Computed values

When an S atom (in C2H5S; bonded to C, and to 3 Mo of the surface) of reacted EtSH (split into C2H5S (on Mo) and H (on Mo)) on p(2×1)-O/Mo(110) (0.5 ML, threefold hollow) (coverage 0.89 × 10¹⁴ cm⁻²) is calculated with r2SCAN ΔSCF on r2SCAN+rVV10 geometries (remark: its lab check passed, but had no case like this; other products may be lower), the core-level S 2p3/2 binding energy (from the Fermi level, calibrated to one measured line) is 162.22 eV. When the reaction O-H* + AlMe2Cl → O-AlMeCl* + CH4 (first ligand exchange) on hydroxylated m-ZrO2(001) with 7.5 bridging OH groups per nm² (1.07 nm² simulation cell) is calculated with transition-state theory on ωB97M-V//r2SCAN+rVV10 (remark: r2SCAN+rVV10 missed its lab check on barriers), the log10 of the rate constant of crossing the barrier in s⁻¹ (from the adsorbed state, 100 °C) is 1.6, the log10 of the rate constant of crossing the barrier in s⁻¹ (from the adsorbed state, 200 °C) is 4.0, the log10 of the rate constant of crossing the barrier in s⁻¹ (from the adsorbed state, 300 °C) is 5.5 and the log10 of the rate constant of crossing the barrier in s⁻¹ (from the adsorbed state, 400 °C) is 6.6. When a Ga atom (neighbours O at 1.79, 1.85 and 1.90 Å; nearest metal Ga at 3.00 Å; 1.89 Å from the defect) with the most spin in its sphere at an O vacancy (charge +1; the missing O was bonded to 1 In, 1 Ga and 2 Zn; nearest metals Ga at 1.9 Å, Zn at 2.2 Å, Zn at 2.3 Å, In at 2.4 Å and Zn at 3.3 Å) in a-InGaZnO4 is calculated with LAK on r2SCAN geometries (remark: not checked against measurements; a learned potential made the glass; it may ionize in a larger cell; the isotropic part lacks core polarization; this form is never the stable one in HSE06), the isotropic ⁶⁹Ga hyperfine coupling is 1698 MHz, the principal ⁶⁹Ga hyperfine value (smallest in size) is 1627 MHz, the principal ⁶⁹Ga hyperfine value (middle in size) is 1629 MHz and the principal ⁶⁹Ga hyperfine value (largest in size) is 1837 MHz. We ran r2SCAN on r2SCAN+rVV10 geometries on a surface Ti atom (bonded to 5 N, and to O of the adsorbate; 0.1 Å below the adsorbate-free surface's top heavy atom) beside intact adsorbed H2O on pristine TiN (100) facet (coverage 0.86 × 10¹⁴ cm⁻²) and found that its Bader charge of Ti (ground state) is 1.86 e and its Bader charge of Ti (with the core hole, counting its charge) is 1.49 e. When oxygen vacancy near the interface of (0001)-oriented Al0.25Ga0.75N with Al2O3 (2.7 Å deep in a-Al2O3 on Ga-face Al0.25Ga0.75N (0001), interface 1, 4 Al neighbours, Fermi level at the Al0.25Ga0.75N valence-band maximum, chemical potential from the O2 molecule) is calculated with HISS (remark: one site in one model; not converged with the cell's size; a lower structure may be missing; not checked against measurements), the formation energy (charge +2) is -1.84 eV. When SiCl2* on Cu(111) is calculated with rev-vdW-DF2 (remark: this method missed its lab check on binding energies), the harmonic free energy of adsorption at 10 Pa (200 °C) is -0.63 eV, the harmonic free energy of adsorption at 10 Pa (300 °C) is -0.39 eV and the harmonic free energy of adsorption at 10 Pa (400 °C) is -0.15 eV. When an In atom (neighbours O at 2.07, 2.14, 2.17 and 2.33 Å; nearest metal Zn at 3.01 Å; 2.53 Å from the defect) at an O vacancy (charge +1; the missing O was bonded to 1 In and 3 Zn; nearest metals Zn at 1.9 Å, Zn at 2.5 Å, In at 2.5 Å, Zn at 2.7 Å and Zn at 3.0 Å) in amorphous In-Zn oxide (In:Zn = 1:2) is calculated with r²SCAN (remark: not checked against measurements; a learned potential made the glass; this method's Ga and In couplings were 30 to 70% too small in two measured radicals; the isotropic part lacks core polarization; this form is never the stable one in HSE06), the isotropic ¹¹⁵In hyperfine coupling is 1731 MHz, the principal ¹¹⁵In hyperfine value (smallest in size) is 1673 MHz, the principal ¹¹⁵In hyperfine value (middle in size) is 1675 MHz and the principal ¹¹⁵In hyperfine value (largest in size) is 1845 MHz. When an isolated pair of neutral Cl and Cd atoms (lowest electronic state found, head-on collision, by centre-of-mass energy) is calculated with scalar-relativistic LDA (remark: not checked against measurements), the distance of closest approach (at 1000 eV) is 0.571 Å and the distance of closest approach (at 3000 eV) is 0.3879 Å. We ran ωB97M-V//ωB97X-D3(BJ) on the gas-phase dissociation AlMe2(acac)⁺ → AlMe2⁺ + acac (acac: acetylacetonato) (remark: not checked against measurements) and found that its dissociation energy at 0 K is 3.93 eV. We ran r2SCAN on r2SCAN+rVV10 geometries on a surface Si atom (bonded to 3 O, and to F of the adsorbate; 0.9 Å below the adsorbate-free surface's top heavy atom) beside reacted NF3 (split into FNO (with O from the slab, with no bond to the surface) and 2 × F (on Si)) on dried amorphous SiO2, with strained, exposed Si and 1.4 free OH per nm² (coverage 0.69 per nm²) (remark: one small patch, and a learned potential made the glass; the surface is metastable, as it has a lower form; other products may be lower) and found that its Bader charge of Si (ground state) is 3.23 e and its Bader charge of Si (with the core hole, counting its charge) is 3.49 e. We ran HISS on N occupying the oxygen site in amorphous 1:3:2 In-Ga-Zn oxide (site-averaged, Fermi level at the conduction band minimum (n-type limit), ½N2 and ½O2 references) (remark: a learned potential made the glass; not checked against measurements, and a related check on crystals missed) and found that its formation energy (charge +1) is 6.60 eV and its formation energy (charge -1) is 3.37 eV. We ran PBEsol on r2SCAN geometries on interstitial Mo in ZrN in Fm-3m (remark: not checked against measurements) and found that its solution energy (against bulk Mo) is 9.79 eV.